First-principles data

According to r²SCAN, WMo2CrN4 in P-6m2 has a N(E) within ~0.4 eV of EF of 0.520 states/eV per atom.
According to HSE, Ti4CoNiAl5 in Pm has a N(E) within ~0.4 eV of EF of 0.384 states/eV per atom.